DFT results

We ran HSE on MoRu (Pm-3m) and found that its density of states within about 0.2 eV of the Fermi energy is 0.747 states/eV per atom, its degree of spin polarisation around E_F is 32.44 % and its largest atomic spin magnetic moment is 0.759 Bohr magnetons.

When ordered CuIn₀.₅Ga₀.₅ (P4/mmm) is calculated with r2SCAN+SOC, the density of states within about 0.2 eV of the Fermi energy is 0.329 states/eV per atom.

When PtRu₃La₂ (R3̄m) is calculated with HSE, the density of states within about 0.2 eV of the Fermi energy is 0.393 states/eV per atom.

We ran PBEsol+U on NiPrSi (P4/nmm) and found that its density of states within about 0.2 eV of the Fermi energy is 0.974 states/eV per atom, its degree of spin polarisation around E_F is 22.32 % and its largest atomic spin magnetic moment is 1.979 Bohr magnetons.

When IrTa₃ (Pm3̄n) is calculated with GGA-PBEsol, the density of states within about 0.2 eV of the Fermi energy is 0.418 states/eV per atom, the Hill shear modulus is 132.3 GPa, the VRH Young's modulus is 340.0 GPa, the elastic stiffness coefficient c11 is 528.0 GPa, the elastic stiffness coefficient c12 is 131.4 GPa and the elastic stiffness coefficient c44 is 100.4 GPa.

When LaScNi2Ga2 (P-3m1) (on the lattice of LaScNi2Sn2) is calculated with WC (remark: doubtful: a control may not isolate what it is meant to, or may not be quite as described), the density of states within about 0.2 eV of the Fermi energy is 0.790 states/eV per atom.

When Al₃N₂As (I4̄m2) is calculated with GGA-PBEsol, the density of states within about 0.2 eV of the Fermi energy is 0.120 states/eV per atom, the ħω_p,c is 1.121 eV and the ρλ product along [001] is 148.8 10⁻¹⁶ Ω m².

We ran HSE06+D3(BJ) on Eu4AgAs (Cmmm) (remark: doubtful) and found that its density of states within about 0.2 eV of the Fermi energy is 0.468 states/eV per atom.

We ran GGA-PBEsol on Ga₃InBAs₅ (R3m) (in the unit cell of InGa₃BP₅) and found that its density of states within about 0.2 eV of the Fermi energy is 0.045 states/eV per atom.

We ran BLYP on Ta3W (Pm-3n) and found that its density of states within about 0.2 eV of the Fermi energy is 1.221 states/eV per atom.

When WAs₂ (C2/m) (under biaxial strain of +2.4% in the (010) plane, other dimensions fixed) is calculated with r²SCAN, the density of states within about 0.2 eV of the Fermi energy is 0.395 states/eV per atom, the E(ε) − E(0) is 23.54 meV atom⁻¹ and the mean in-plane normal stress in the tension-positive convention is 8.513 GPa.

When Sn₂PtAuPd (P3m1) is calculated with r²SCAN, the density of states within about 0.2 eV of the Fermi energy is 0.318 states/eV per atom.